Simulation summary

Compound & Space group & System & Method & Remark & Result & experiment \\
\hline
gallium-II & No. 220 & +3% uniaxial strain along [110], other dimensions held & GGA-PBE & - & mean distance to the nearest neighbour 2.864 Å; shortest distance from Ga to its first shell of neighbours 2.863 Å; longest distance from Ga to its first shell of neighbours 2.919 Å & - \\
ordered NaTa0.5Nb0.5O3 & No. 15 & - & HSE06@PBE & - & computed smallest direct gap 5.956 eV & - \\
SnO2 & P6222 & - & r²SCAN & - & density 3.651 g/cm³; mean distance to the nearest neighbour 1.928 Å; lattice constant a 5.998 Å; lattice constant c 6.600 Å; mean distance from the Sn site to its 4 nearest neighbours 1.928 Å & SnO2 (cassiterite, P42/mnm): density 7.02 g/cm³ (specific gravity) \\
In2CO & No. 123 & +2% biaxial strain in the (001) plane, other dimensions held & GGA-PBE & - & density of states within about 0.2 eV of the Fermi level 0.170 states/eV per atom; mean Fermi velocity 7.528 10⁵ m/s; energy relative to the unstrained cell 8.712 meV/atom; mean in-plane stress, positive in tension 5.069 GPa & - \\
TaNiAl2 & I4/mmm & - & GGA-PBE & - & lattice constant a 3.888 Å; lattice constant c 7.869 Å; density 8.195 g/cm³; mean distance to the nearest neighbour 2.749 Å & - \\
NbAs (niobium arsenide) & No. 109 & +3.6% uniaxial strain along [001] & GGA-PBEsol & doubtful: the k-mesh, or the interpolation on it, may be too coarse & lowest optical phonon at the zone centre (negative if imaginary) 145.1 cm⁻¹ & - \\
ordered Hf0.8Zr0.2N & No. 166 & at 15 GPa & GGA-PBEsol & - & density of states within about 0.2 eV of the Fermi level 0.310 states/eV per atom & - \\
Mo6PtNi & No. 123 & - & vdW-DF-cx & - & density of states within about 0.2 eV of the Fermi level 0.823 states/eV per atom & - \\